Formula  System  Functional  Remark  Height above the sheet's mid-plane [Å]  F Bader charge [e]  Magnetic moment of F inside the projector-augmented-wave sphere [μ_B]  Minimum interatomic distance d_min between guest fluorine and the sheet's boron [Å]  Displacement of the most displaced sheet atom [Å]  Energy penalty for distortion of the host sheet [eV]
lone F atom on freestanding monolayer h-BN hosting a 21.8° tilt boundary of 5–7 rings with homonuclear B–B bonds  penetration transition state, optimized defect has two distinct faces, one denoted upper  r²SCAN+rVV10  bonds of the sheet break open  -0.02  -0.92  0.02  1.34  0.96  4.61